Simulation summary

- HO₂⁻ oxidation of the germanium–hydrogen bond of GeH(GeH₃)₂-H, a cluster representing germanium, in aqueous medium, one-step oxidation, [etchant] = 1 M, 3 extra explicit H2O: ωB97M-V/SMD//B3LYP-D4 (remark: this method missed its lab check; the change with temperature is unreliable; B3LYP-D4 and ωB97M-V disagree, so the saddle may be misplaced; probably too high, as this functional overestimates saddles with a long O-O bond; ωB97M-V's barriers for Ge and SiGe are far above those from measured etch rates) Gibbs free energy barrier at 80 °C (largest rise from the reactants or any preceding minimum) 142.6 kJ/mol, log10 of the per-bond transition state theory rate in s⁻¹ at 80 °C in 1 M etchant -8.2
- aqueous cleavage of the Si-O bond of Si(OSi(OH)3)F2-OSi(OH)3 (a cluster model of SiO2) by HF with H3O⁺, with 3 extra water molecules treated explicitly, 1 mol L⁻¹ preassembled etchant, via an associative pathway: ωB97M-V/SMD//B3LYP-D4 (remark: this method missed its lab check; the change with temperature is unreliable) Gibbs free energy barrier at 80 °C (largest rise from the reactants or any preceding minimum) 58.9 kJ/mol, log10(k_Eyring/s⁻¹) per bond at 80 °C with 1 mol/L pre-associated etchant 4.1
- aqueous oxidation of the Si-C bond of Si(OSiH3)3-CH3 (a cluster model of a low-k organosilicate) by peracetic acid, with 3 extra water molecules treated explicitly, 1 mol L⁻¹ etchant, oxidation via a multistep mechanism: ωB97M-V/SMD//B3LYP-D4 (remark: this method missed its lab check; the change with temperature is unreliable; probably too high, as this functional overestimates saddles with a long O-O bond) Gibbs free energy barrier at 80 °C (largest rise from the reactants or any preceding minimum) 182.1 kJ/mol, log10 of the per-bond transition state theory rate in s⁻¹ at 80 °C in 1 M etchant -14.1
- the aqueous cleavage of the Ge-O bond of GeCl(OH)2-OGeH3 (a cluster model of GeO2) by HF2⁻, 3 further explicit waters, etchant at 1 mol/L, associative path: ωB97M-V/SMD//B3LYP-D4 (remark: this method missed its lab check; the change with temperature is unreliable) Gibbs free energy barrier at 80 °C (largest rise from the reactants or any preceding minimum) 36.7 kJ/mol, log10 of the per-bond transition state theory rate in s⁻¹ at 80 °C in 1 M etchant 7.4
- HF-induced splitting of Ga(OH)₂(H₂O)-SbH₂ (GaSb model cluster) at its Ga–Sb bond under aqueous conditions, with 3 extra explicit water molecules and 1 M etchant, route where the new group first attaches to the metal: ωB97M-V/SMD//B3LYP-D4 (remark: this method missed its lab check; the change with temperature is unreliable; the metal has fewer neighbors than in many solids, so may react far more easily than its film; the metal may hold too few waters; ωB97M-V's barriers on metals are below measured ones) Gibbs free energy barrier at 80 °C (largest rise from the reactants or any preceding minimum) 109.9 kJ/mol, log10 of the per-bond transition state theory rate in s⁻¹ at 80 °C in 1 M etchant -3.4
- the aqueous oxidation of the Si-Si bond of SiH2(OH)-SiH3 (a cluster model of silicon) by H2O2, 3 further explicit waters, etchant at 1 mol/L, multistep oxidation: ωB97M-V/SMD//B3LYP-D4 (remark: this method missed its lab check; the change with temperature is unreliable) Gibbs free energy barrier at 80 °C (largest rise from the reactants or any preceding minimum) 99.8 kJ/mol, log10 of the per-bond transition state theory rate in s⁻¹ at 80 °C in 1 M etchant -1.9
- the aqueous cleavage of the Si-N bond of SiH(OH)2-NHSiH3 (a cluster model of silicon nitride) by H3PO4, 3 further explicit waters, etchant at 1 mol/L, associative path: ωB97M-V/SMD//B3LYP-D4 (remark: this method missed its lab check; the change with temperature is unreliable; ωB97M-V's Si-N barriers are far below those from measured etch rates) Gibbs free energy barrier at 80 °C (largest rise from the reactants or any preceding minimum) 55.0 kJ/mol, log10 of the per-bond transition state theory rate in s⁻¹ at 80 °C in 1 M etchant 4.7, Gibbs free energy barrier at 160 °C (largest rise from the reactants or any preceding minimum) 72.9 kJ/mol, log10 of the per-bond transition state theory rate in s⁻¹ at 160 °C in 1 M etchant 4.2
- the aqueous cleavage of the Si-N bond of Si(OSiH3)2(NH2)-NHSiH3 (a cluster model of silicon oxynitride) by OH⁻, 3 further explicit waters, etchant at 1 mol/L, associative path: ωB97M-V/SMD//B3LYP-D4 (remark: this method missed its lab check; the change with temperature is unreliable; probably overstates the barrier, as another protonated group would leave first; ωB97M-V's Si-N barriers are far below those from measured etch rates) Δ‡G at 80 °C (greatest increase from the reactants or any preceding local minimum, counting those off the path) 60.1 kJ/mol, log10 of the per-bond transition state theory rate in s⁻¹ at 80 °C in 1 M etchant 4.0
- H₃PO₄-induced splitting of SiF₃-OSiH₃ (SiO₂ model cluster) at its Si–O bond under aqueous conditions, microsolvated by 3 extra waters, 1 mol/L etchant, associative route: ωB97M-V/SMD//B3LYP-D4 (remark: this method missed its lab check; the change with temperature is unreliable) Gibbs free energy barrier at 80 °C (largest rise from the reactants or any preceding minimum) 61.6 kJ/mol, log10 of the per-bond transition state theory rate in s⁻¹ at 80 °C in 1 M etchant 3.8, Gibbs free energy barrier at 160 °C (largest rise from the reactants or any preceding minimum) 79.0 kJ/mol, log10 of the per-bond transition state theory rate in s⁻¹ at 160 °C in 1 M etchant 3.4
- hydrolytic cleavage of the Si-Si bond of Si(SiH₃)₂(OH)-SiH₃ in liquid water (cluster model for Si), 1 further explicit water, in pure water, direct path with no adduct: ωB97M-V/SMD//B3LYP-D4 (remark: this method missed its lab check; the change with temperature is unreliable) Gibbs free energy barrier at 80 °C (largest rise from the reactants or any preceding minimum) 138.4 kJ/mol, log10 of the Eyring rate constant per bond (s⁻¹) in pure water at 80 °C -7.6, Gibbs free energy barrier at 160 °C (largest rise from the reactants or any preceding minimum) 149.9 kJ/mol, log10 of the Eyring rate constant per bond (s⁻¹) in pure water at 160 °C -5.1
- the aqueous cleavage of the Si-H bond of Si(OSiH3)3-H (a cluster model of silicon's native oxide) by two HF, 3 further explicit waters, etchant at 1 mol/L, its parts already together, associative path: ωB97M-V/SMD//B3LYP-D4 (remark: this method missed its lab check; the change with temperature is unreliable) Gibbs free energy barrier at 80 °C (largest rise from the reactants or any preceding minimum) 102.7 kJ/mol, log10(k_Eyring/s⁻¹) per bond at 80 °C with 1 mol/L pre-associated etchant -2.3
- the aqueous cleavage of the Ge-Si bond of GeH2(SiH3)-SiH3 (a cluster model of SiGe) by NH3, 3 further explicit waters, etchant at 1 mol/L, direct path with no adduct: ωB97M-V/SMD//B3LYP-D4 (remark: this method missed its lab check; the change with temperature is unreliable; ωB97M-V's barriers for Ge and SiGe are far above those from measured etch rates) Gibbs free energy barrier at 80 °C (largest rise from the reactants or any preceding minimum) 186.3 kJ/mol, log10 of the per-bond transition state theory rate in s⁻¹ at 80 °C in 1 M etchant -14.7